{"compound": "LaCrO4(OH)", "space_group": "P21/c", "method": "DFT-r2SCAN", "E(VB) − E(VB−1) [eV]": 0.00}
{"compound": "Er2UO6", "space_group": "Immm", "method": "DFT-r2SCAN", "E(VB) − E(VB−1) [eV]": 0.52}
{"compound": "Rb6AuBr2Cl3", "space_group": "C2/m", "method": "r²SCAN+rVV10", "E(VB) − E(VB−1) [eV]": 0.89}
{"compound": "Fr2KBr3", "space_group": "P-3m1", "method": "r²SCAN+rVV10", "E(VB) − E(VB−1) [eV]": 0.00}
{"compound": "ScAuGe", "space_group": "F-43m", "method": "DFT-r2SCAN", "E(VB) − E(VB−1) [eV]": 0.00}
{"compound": "BaIn2O4", "space_group": "Pnma", "method": "DFT-r2SCAN", "E(VB) − E(VB−1) [eV]": 0.00}
{"compound": "CaZrV2O8", "space_group": "I-4m2", "method": "DFT-r2SCAN", "E(VB) − E(VB−1) [eV]": 0.13}
{"compound": "BaSbS2F", "space_group": "P4/nmm", "method": "DFT-r2SCAN", "E(VB) − E(VB−1) [eV]": 0.00}
{"compound": "K5OIBr2", "space_group": "Immm", "method": "r²SCAN+rVV10", "E(VB) − E(VB−1) [eV]": 0.36}
{"compound": "Cs2BaSn2Se4", "space_group": "C2/m", "method": "r²SCAN+rVV10", "E(VB) − E(VB−1) [eV]": 0.91}
{"compound": "KNa2In3Cl6", "space_group": "C2/m", "method": "r²SCAN+rVV10", "E(VB) − E(VB−1) [eV]": 0.03}
{"compound": "YZr3F15", "space_group": "C2/c", "method": "DFT-r2SCAN", "E(VB) − E(VB−1) [eV]": 0.00}